Computed values

HSE06 predicts that Sr$_{2}$Cu(010) (space group Pnma) (slab thickness = 4.3 Å) has a vacuum work function of 2.5 eV.
PBEsol gives a neutral vacant oxygen site (site 3 of 3) in LaTeO$_{4}$F (space group C2/m) (supercell size: 28 atoms) a calculated width of the largest electronic gap close to E$_{F}$ of 2.383 eV and a calculated ε(lowest unoccupied) − ε(highest occupied) of 2.383 eV.
r2SCAN predicts that lithium at the silicon position in Co$_{3}$Si (space group P6$_{3}$/mmc) (dopant: Li, 25%) (remark: doubtful: the cells may be in different spin or electronic states, so their differences needn't come from the stated change) has an a-axis length of 4.912 Å, a cell length c of 4.071 Å, a doped-site bond distance d$_{avg}$, averaged over the 12 nearest neighbours of 2.474 Å and a per-atom volume change ΔV/V$_{0}$ of 4.982 %.
HSE06 predicts that neutral scandium on the aluminum site in ordered Sc$_{0.5}$In$_{0.25}$Al$_{0.25}$N (space group P4/mmm) (supercell size: 32 atoms) has a calculated width of the largest electronic gap close to E$_{F}$ of 1.883 eV and a calculated ε(lowest unoccupied) − ε(highest occupied) of 1.883 eV.
PBEsol+SOC predicts that NdAl2Ge2 (space group P-3m1) has a magnetic moment per atom of 0.7 μB per atom.
LDA gives ordered AuIn$_{0.5}$Al$_{1.5}$ (space group P$\bar{4}$m2) a density of electronic states g(E) within roughly 0.4 eV on either side of the Fermi level of 0.286 states/eV per atom.
PBEsol predicts that a neutral Co vacancy (site 1 of 4) in TiWCo8Al2 (space group P3m1) (36-atom cell, from the pure elements) has a formation energy E$_{f}$ of 1.6 eV.
HSE12s predicts that Sc$_{4}$ZrNi$_{5}$(101) (space group P4/mmm) (slab thickness = 9.2 Å) has a density of electronic states g(E) within roughly 0.2 eV on either side of the Fermi level of 0.560 states/eV per atom.
BEEF-vdW predicts that WHfTe$_{2}$S$_{2}$ (space group Cm) has a volume per atom of 25 Å³/atom.
r2SCAN predicts that SrPt$_{2}$SnAs(010) (space group P2$_{1}$/m) (slab thickness = 8.9 Å) has a density of electronic states g(E) within roughly 0.2 eV on either side of the Fermi level of 0.477 states/eV per atom.
r2SCAN+SOC gives neutral zinc on the platinum site (site 1 of 3) in Sr$_{2}$Pt$_{4}$Zn$_{3}$Al (space group P$\bar{4}$m2) (40 atoms per supercell, pure elements as reference) (remark: doubtful: it includes the strain energy of another functional's geometry) a formation energy E$_{f}$ of 1.3 eV.
r2SCAN gives Au$_{2}$Ag$_{3}$Zn$_{6}$(001) (space group C2/m) (slab thickness = 10.0 Å) a vacuum work function of 4.5 eV.
HSE12 gives a sheet of Ti2PdS6 (space group P-1) (2 layers) an electron affinity (EA) of 5.0 eV.
PBEsol predicts that C substituting for B in YNi4B (space group P6/mmm) (25% C) has a density of electronic states g(E) within roughly 0.4 eV on either side of the Fermi level of 0.563 states/eV per atom.
r2SCAN+D3(BJ)-ATM gives B2 ScZn(110) (space group Pm$\bar{3}$m) (slab thickness = 11.7 Å) a density of electronic states g(E) within roughly 0.2 eV on either side of the Fermi level of 0.889 states/eV per atom.
r2SCAN predicts that neutral platinum on the tellurium site in a sheet of PtPd$_{2}$Te$_{3}$Se$_{3}$ (supercell size: 36 atoms) has a calculated width of the largest electronic gap close to E$_{F}$ of 0.829 eV and a calculated ε(lowest unoccupied) − ε(highest occupied) of 0.829 eV.
HSE06 predicts that a neutral vacant strontium site (site 3 of 3) in Sr$_{5}$Bi$_{3}$O (space group Fmmm) (36 atoms per supercell, pure elements as reference) (remark: doubtful: it includes the strain energy of another functional's geometry) has a formation energy E$_{f}$ of 2.8 eV.
PET-OMAD-S (machine-learned potential) gives silver at the gold position in Sr$_{2}$AuGa$_{4}$Ge$_{3}$ (space group P$\bar{4}$m2) (1/4 substitution) a substitution energy of 0.6 eV.
MACE-MPA-0+D3(BJ) (machine-learned potential) gives BaCuBiSe$_{3}$(010) (space group P2$_{1}$/m) (slab thickness = 6.2 Å) a surface formation energy of 0.7 J m-2.
r2SCAN+D3(BJ)-ATM predicts that a 2D sheet of ordered Sn$_{0.5}$Ge$_{0.5}$S$_{0.5}$Se$_{1.5}$ (space group P2$_{1}$/m) (2 layers thick) has an electron affinity (EA) of 5.6 eV.
r2SCAN+rVV10 predicts that Sb2Se2Te (space group R-3m) has an a-axis length of 4.118 Å and a cell length c of 29.49 Å. When it is measured, a = 4.115 Å (tetradymite type).
HSE06 predicts that a neutral Hf vacancy (site 1 of 4) in Hf4Nb2TiC7 (space group Imm2) (28-atom cell) has a density of electronic states g(E) within roughly 0.4 eV on either side of the Fermi level of 0.174 states/eV per atom.
HSE12s predicts that platinum at the zinc position in zinc telluride (ZnTe) (1/16 substitution) (remark: doubtful) has a total spin moment m$_{s}$ of the cell of 2 μ_B and a largest on-site spin moment of 0.707 μ_B.
r2SCAN gives Cl substituting for S (site 1 of 3) in Ti4PdS8 (space group C2/m) (1 in 16) a substitution energy of -0.4 eV.